When an O atom (bonded to 1 In and 2 Ga; 3.81 Å from the defect) at interstitial H (charge -1; as H on metal; nearest metals Ga at 1.5 Å, Ga at 2.2 Å, Ga at 2.6 Å, Ga at 3.2 Å and Ga at 3.3 Å) in amorphous indium-gallium oxide (1:5 In:Ga) is calculated with HSE06 on r2SCAN geometries (remark: such values missed their lab check; a learned potential made the glass; usually not the lowest form at this charge), the quadrupole coupling C_Q of ¹⁷O is 4.16 MHz.
When Au on Zr's site in monoclinic ZrO2 (P21/c) (charge +1, atom: O with 3 Zr at 2.07 to 2.14 Å, 2.9 Å from the defect) is calculated with r²SCAN, the Bader charge of O (ground state) is -1.29 e and the change in the Bader charge of O (from the perfect crystal) is 0.07 e.
We ran optB88-vdW//rev-vdW-DF2 on the reaction Si(CH3)3(N(C(CH3)(NCH3))(CH3))* → Si(CH3)2(N(C(CH3)(NCH3))(CH3))* + CH3* on Ni(111) (remark: not checked against measurements) and found that its reaction energy (each species adsorbed separately) is -0.70 eV.
When amorphous Ni45Al30N25 (melt-quenched, begun with parallel moments, atoms at rest, two spin channels in parallel) is calculated with r2SCAN + Kubo-Greenwood on PBEsol geometries (remark: the same calculation in PBEsol missed its lab check on glasses; spin mixing could raise it; the true value may be far higher, owing to localization; its elements have begun to separate, so it may depend on the cell's size; this functional tends to overestimate metals' moments; a learned potential made the glass), the residual resistivity is 325 μΩ cm.
We ran r²SCAN on an O atom (bonded to 1 In and 3 Zn; 3.41 Å from the defect) at interstitial H (charge -1; as H on metal; nearest metals Zn at 1.6 Å, Zn at 1.7 Å, In at 2.8 Å, Zn at 2.8 Å and Zn at 3.3 Å) in amorphous In-Zn oxide (In:Zn = 1:2) (remark: not checked against measurements; a learned potential made the glass; usually not the lowest form at this charge; without the cell's charged background, about 0.2 eV higher per unit of positive charge; with the core hole its sign may differ) and found that its initial-state O 1s binding-energy shift (relative to its element's mean in the defect-free film) is -0.16 eV and its initial-state O 1s binding-energy shift (relative to the same atom without the defect) is 0.08 eV.
When a Ca substitutional on In in bixbyite In₂O₃ (In site, CN = 6 (O), d_avg = 2.18 Å, M = 2 μB (q = +1), 1 μB (q = 0)) is calculated with HSE06 (remark: the same atoms are lower as another defect; such values missed their lab check), the effective phonon energy (charge +1, along the +1/0 configuration coordinate) is 23 meV, the relaxation energy (charge 0, from the geometry of charge +1) is 1.22 eV, the Huang Rhys factor (charge 0, from the geometry of charge +1) is 34, the effective phonon energy (charge 0, along the +1/0 configuration coordinate) is 32 meV and the emission width at 0 K (electron capture at charge +1) is 0.51 eV.
When an O atom (neighbours Ga at 1.82 Å (which has 4 O), Ga at 1.95 Å (5 O), In at 2.12 Å (6 O)) in amorphous indium gallium zinc oxide with an atomic ratio of In:Ga:Zn = 1:3:6 (undefected host, quenched structure no. 6, broadening width 1 eV, energies corrected to reproduce the experimental peak in ZnO) is calculated with LAK with a full core hole on r2SCAN geometries (remark: not checked against measurements; a learned potential made the glass), the peak cross-section of the O K-edge absorption (1st of 3 peaks) is 1.05 Mb, the peak cross-section of the O K-edge absorption (2nd of 3 peaks) is 0.84 Mb and the peak cross-section of the O K-edge absorption (3rd of 3 peaks) is 0.42 Mb.
We ran B3LYP-D4/C-PCM on the first transition state in the aqueous cleavage of the Sc-N bond of ScF2(H2O)-NHSc(OH)2(H2O) (a cluster model of ScN) by HF (3 further explicit waters, etchant at 1 mol/L, a path on which the metal first binds the new group; at this point: Sc-F forms) and found that its Sc-N distance (bond to the leaving group) is 2.191 Å, its magnitude of the imaginary frequency is 120 cm-1, its Sc-F distance (forming bond) is 2.784 Å and its angle between the forming bond and the bond to the leaving group is 77 degrees.